According to harmonic transition-state theory on rev-vdW-DF2, the HF* + O* -> OH* + F* step on the Mo(111) slab (remark: this method missed its lab check on barriers; a lower minimum than the products' lies just after the saddle) has a log10 of the reverse rate coefficient in s⁻¹ per surface site at 300 °C, for unit coverages of the reacting species of 3.6.